ordered Cd0.4Hg0.6S0.4Se0.6 (Cm) was studied in DFT (r2SCAN), where its volume equals 27.9 A^3/atom.